When the point defect Bi_{Te} in trigonal Ga4TeSeS2 (space group P3m1) (1 in 4) is calculated with PBE+D3(BJ), the ΔE_sub is 1.00 eV. We ran PBE+D3(BJ) on the point defect P_{S} (site 1 of 4) in orthorhombic ordered Ta0.75Nb0.25S2 (space group Pmm2) (1 in 16) and found that its unit-cell parameter a is 3.301 Å, its b lattice parameter is 11.45 Å, its lattice parameter c is 5.724 Å, its doped-site bond distance d_avg, averaged over the 3 nearest neighbours is 2.472 Å and its volumetric strain based on volume per atom is -1.472 %.